Calculated properties

Task: estimate the DD-PBE0 on HSE06 geometries result for V_O–V_Al in theta-Al2O3 (charge +2, spin 3/2, on the Al site with 4 O at a mean 1.77 Å and the O site with 3 Al at a mean 1.83 Å, about Cs symmetry, nucleus: O with 3 Al at 1.75 to 1.85 Å, 2.65 Å from the atom with the most spin, mean of 2 alike) (remark: the ground state is unsure).
Answer: ¹⁷O hyperfine coupling (Axx + Ayy + Azz)/3 -2.59 MHz, ¹⁷O anisotropic HFCC A_aniso (A∥ = A_iso + 2A_aniso) -1.47 MHz, CQ(¹⁷O) 3.70 MHz and net unpaired spin inside the atomic Voronoi polyhedron 0.024 electrons

Task: estimate the PBEsol on HSE06 geometries result for Ge on Si's site next to interstitial O in alpha-quartz SiO2 (P3221) (charge +2, spin 1, about C1 symmetry, nucleus: O with 2 Si at 1.57 to 1.65 Å, 3.32 Å from the atom with the most spin).
Answer: ¹⁷O hyperfine coupling (Axx + Ayy + Azz)/3 -4.35 MHz, ¹⁷O anisotropic HFCC A_aniso (A∥ = A_iso + 2A_aniso) -2.06 MHz, CQ(¹⁷O) -4.72 MHz and net unpaired spin inside the atomic Voronoi polyhedron 0.024 electrons

Task: estimate the r2SCAN on HSE06 geometries result for Fe on Hf's site in monoclinic HfO2 (P21/c) (charge 0, spin 2, about C1 symmetry, nucleus: O with 1 Fe at 1.82 Å and 2 Hf at 2.13 to 2.17 Å, 1.82 Å from the atom with the most spin) (remark: the ground state is unsure; in a test radical the isotropic part was over 25% off the all-electron value).
Answer: ¹⁷O hyperfine coupling (Axx + Ayy + Azz)/3 -7.60 MHz and ¹⁷O anisotropic HFCC A_aniso (A∥ = A_iso + 2A_aniso) 3.82 MHz

Q: What does DD-PBE0 on HSE06 geometries give for V_Zn–W_In in InGaZnO4 (P2/m) (Ga and Zn ordered in rows, charge +2, spin 1/2, on the In site with 6 O at a mean 2.19 Å, about C1 symmetry, nucleus: O with 1 Zn at 1.99 Å and 3 In at 2.16 to 2.18 Å, 2.92 Å from the atom with the most spin) (remark: not fully relaxed)?
A: The ¹⁷O hyperfine coupling (Axx + Ayy + Azz)/3 is -2.49 MHz, the ¹⁷O anisotropic HFCC A_aniso (A∥ = A_iso + 2A_aniso) is -3.26 MHz, the CQ(¹⁷O) is -0.70 MHz and the net unpaired spin inside the atomic Voronoi polyhedron is 0.016 electrons.